According to PBEsol on HSE06 geometries, a missing silicon atom in β-silicon nitride (charge -1, spin 1/2, about C1 symmetry, nucleus: Si with 4 N at 1.69 to 1.75 Å, 1.69 Å from the atom with the most spin) (remark: the isotropic part lacks core polarization) has a ²⁹Si isotropic hf coupling (Axx + Ayy + Azz)/3 of 20.0 MHz and a ²⁹Si dipolar hyperfine coupling T (A∥ = a_iso + 2T) of -1.13 MHz.